formula  symmetry  functional  cell volume per atom [Å³ per atom]
Al8As5In2P5  Cm  GGA-PBE  23